rev-vdW-DF2//r2SCAN+rVV10 predicts that SiMe2Cl2 adsorbed on β-Si3N4(0001) with 6.0 NH2 and 6.0 NH per nm² (coverage 0.67 per nm², intact) (remark: not checked against measurements) has an E_ad (negative values indicate attraction to the surface) of -0.40 eV.
RPBE//rev-vdW-DF2 predicts that Cl adatom on the Mo(110) surface with an initial Cl areal density of 8.9 nm⁻² (1.12 nm² cell) (remark: the same calculation in rev-vdW-DF2 missed its lab check on clean surfaces) has an adsorption energy, with more negative values meaning stronger binding of -1.90 eV and a change in adsorption energy relative to the clean surface (positive = weaker binding) of 1.94 eV.
vdW-DF2 predicts that HF adsorbed on the clean β-Mo₂N(001) surface (coverage 0.69 per nm², intact) (remark: the same calculation in r2SCAN+rVV10 missed its lab check; the surface is metastable, as it has a lower form) has an E_ad (negative values indicate attraction to the surface) of -0.34 eV.
r2SCAN+rVV10 gives O₃ on θ-TaN(0001) with a full NH layer in place of the next N layer (coverage 1.12 per nm², intact) (remark: not checked against measurements; an idealized termination; at best metastable, as a reacted form is lower in r2SCAN+rVV10) an E_ad (negative values indicate attraction to the surface) of -1.31 eV.
r2SCAN+rVV10 predicts that (2,4-dimethylpentadienyl)(ethylcyclopentadienyl)ruthenium adsorbed on amorphous SiO2 with 4.1 Si-CH3 per nm² (coverage 0.69 per nm², intact) (remark: not checked against measurements; one small patch, and a learned potential made the glass) has an E_ad (negative values indicate attraction to the surface) of -0.69 eV.
rev-vdW-DF2 gives Ir(acac)(CO)2 adsorbed on Al/Ir-terminated IrAl(110) (acac: acetylacetonate) (remark: this method missed its lab check) an adsorption energy, with more negative values meaning stronger binding of -2.72 eV and a ΔE_f [Ir(s), CH₄(g), H₂O(g), H₂(g) reference] of 7.02 eV.
r2SCAN+rVV10 gives ScCp3 adsorbed on hydroxylated α-Al2O3(0001), with 15.3 bridging OH per nm² (coverage 0.73 per nm², intact) (remark: not checked against measurements) an E_ad (negative values indicate attraction to the surface) of -0.86 eV.
r2SCAN+rVV10 predicts that aniline adsorbed on bare Cu2O(111) (coverage 0.81 per nm², intact) has an E_ad (negative values indicate attraction to the surface) of -1.81 eV.
HSE06-D3//r2SCAN+rVV10 gives SiH₄ adsorbed on Si(111)-(1×1)-F with monolayer F termination of the top Si atoms (coverage 0.87 per nm², intact) (remark: not checked against measurements; an idealized termination) an E_ad (negative values indicate attraction to the surface) of -0.18 eV.
RPBE//rev-vdW-DF2 gives CH₂NH* on Si-terminated TiSi₂(021) (C49 phase, cell with a < c < b) (remark: the same calculation in rev-vdW-DF2 missed its lab check; the surface itself rearranges) an adsorption energy, with more negative values meaning stronger binding of -1.09 eV and a formation energy (gas-phase references: CH₄, NH₃, H₂) of 1.36 eV.
r2SCAN+rVV10 gives Hf(NEtMe)4 adsorbed on bare monoclinic HfO2(-111) (coverage 0.76 per nm², intact) (remark: not checked against measurements) an E_ad (negative values indicate attraction to the surface) of -3.79 eV.
r2SCAN+rVV10 gives NiCp2 adsorbed on bare Ge(100), with buckled dimers (p(2×2)) (coverage 0.78 per nm², intact) (remark: this method missed its lab check; partly dissociated, with a bond stretched by over 18%) an E_ad (negative values indicate attraction to the surface) of -2.05 eV.
RPBE predicts that atomic Br adsorbed on bare Co(0001) (coverage 1.19 per nm²) (remark: the same calculation in r2SCAN+rVV10 missed its lab check) has an E_ad (negative values indicate attraction to the surface) of -2.90 eV and an energy of adsorption from half an isolated Br₂ molecule of -1.78 eV.
r2SCAN+rVV10 predicts that SiMe2(NMe2)2 adsorbed on bare Cu(111) (coverage 1.14 per nm², intact) (remark: this method missed its lab check) has an E_ad (negative values indicate attraction to the surface) of -1.15 eV.
RPBE//rev-vdW-DF2 gives the AlH₂(N(CH₃)₂) adsorbate on W(110) (remark: the same calculation in rev-vdW-DF2 missed its lab check) an adsorption energy, with more negative values meaning stronger binding of -2.26 eV and a ΔE_f [Al(s), CH₄(g), NH₃(g), H₂(g) reference] of 0.50 eV.
rev-vdW-DF2//r2SCAN+rVV10 predicts that EtOH adsorbed on bare β-Ga2O3(010) (coverage 0.73 per nm², intact) (remark: the surface is metastable, as it has a lower form) has an E_ad (negative values indicate attraction to the surface) of -1.76 eV.
optB88-vdW//rev-vdW-DF2 predicts that (CH3)2NNH2 adsorbed on Ru(0001) precovered with 1.3 dmbd per nm² (1.59 nm² cell, dmbd: 2,3-dimethylbutadiene) (remark: the same calculation in rev-vdW-DF2 missed its lab check on clean surfaces) has an adsorption energy, with more negative values meaning stronger binding of -1.50 eV.
r2SCAN+rVV10//rev-vdW-DF2 predicts that H₂O adsorbed on silicon-terminated CoSi₂(111) after deposition of 16.1 at./nm² of silicon (1.12 nm² cell) (remark: the same calculation in rev-vdW-DF2 missed its lab check on clean surfaces) has an adsorption energy, with more negative values meaning stronger binding of -0.19 eV.
optB88-vdW//rev-vdW-DF2 predicts that C2H2 adsorbed on Ir(111) precovered with 15.5 Zn per nm² (1.03 nm² cell) (remark: the same calculation in rev-vdW-DF2 missed its lab check on clean surfaces) has an adsorption energy, with more negative values meaning stronger binding of -0.72 eV and a change in adsorption energy relative to the clean surface (positive = weaker binding) of 2.17 eV.
rev-vdW-DF2//r2SCAN+rVV10 gives SiH₄ on clean amorphous InGaZnO₄ (coverage 0.86 per nm², intact) (remark: not checked against measurements; one small patch, and a learned potential made the glass; at best metastable, as a reacted form is lower in r2SCAN+rVV10) an E_ad (negative values indicate attraction to the surface) of -0.49 eV.
RPBE//rev-vdW-DF2 gives SiCl₂ on Si-terminated NbSi₂(101̄2) (remark: the same calculation in rev-vdW-DF2 missed its lab check) an adsorption energy, with more negative values meaning stronger binding of -1.42 eV and a formation energy (gas-phase references: HCl, SiH₄, H₂) of -1.50 eV.
r2SCAN+rVV10//rev-vdW-DF2 predicts that C₂H₂ on Si-terminated tetragonal MoSi₂(112) with 7.3 preadsorbed Si atoms/nm² (1.24 nm² cell) (remark: the same calculation in rev-vdW-DF2 missed its lab check on clean surfaces; the surface itself rearranges; the layer rearranges into a lower form than its reference; the search may have missed a lower arrangement of the layer) has an adsorption energy, with more negative values meaning stronger binding of -2.78 eV and a change in adsorption energy relative to the clean surface (positive = weaker binding) of -0.20 eV.
RPBE//rev-vdW-DF2 predicts that the Al(CH₃CH(CH₃)O)I2 adsorbate on a γ-TiAl(110) slab with a terminating Al layer (remark: the same calculation in rev-vdW-DF2 missed its lab check; some starts fell apart, so it may be short-lived) has an adsorption energy, with more negative values meaning stronger binding of -1.51 eV and a formation energy referenced to solid Al and gas-phase CH₄, H₂O, HI and H₂ of -1.36 eV.
r2SCAN+rVV10//rev-vdW-DF2 gives CH₃F on Si-terminated TaSi₂(101̄2) (remark: the same calculation in rev-vdW-DF2 missed its lab check) an adsorption energy, with more negative values meaning stronger binding of -0.23 eV and a formation energy (gas-phase references: CH₄, HF, H₂) of 0.97 eV.